Simulation summary

r2SCAN+U predicts that NbMnLi₃O₅ in #2 has an enthalpy of formation of -2.50 eV/atom.